{"formula": "baddeleyite-type HfO2", "case": "substitutional Mg impurity at the Hf site adjacent to a substitutional S impurity at the O site, charge -1, spin 1/2, on the O site with 3 Hf at a mean 2.08 Å, about C1 symmetry, nucleus: Hf with 6 O at 2.04 to 2.23 Å and 1 S at 2.75 Å, 2.75 Å from the atom with the most spin", "xc": "HSE06", "remark": "this charge is never the stable one", "net spin on the atom (in its Voronoi cell) [electrons]": 0.050, "net s spin on the atom (in its PAW sphere) [electrons]": 0.001, "net p spin on the atom (in its PAW sphere) [electrons]": 0.003, "net d spin on the atom (in its PAW sphere) [electrons]": 0.026}
{"formula": "4H-SiC", "case": "substitutional Al impurity at the Si site adjacent to F in an interstitial position, 4H polytype, charge -1, spin 1/2, on the hexagonal site of Si, about C1 symmetry, nucleus: F with 1 Al at 1.77 Å and 1 Si at 1.83 Å, part of the defect, 2.21 Å from the atom with the most spin", "xc": "r²SCAN on HSE06 geometries", "remark": "this charge is never the stable one", "net spin on the atom (in its Voronoi cell) [electrons]": 0.064}
{"formula": "Si", "case": "S on a lattice site adjacent to Ni in an interstitial position, charge +1, spin 1/2, about C1 symmetry, nucleus: Si with 4 Si at 2.35 to 2.37 Å, 4.79 Å from the atom with the most spin", "xc": "r²SCAN on HSE06 geometries", "net spin on the atom (in its Voronoi cell) [electrons]": 0.024}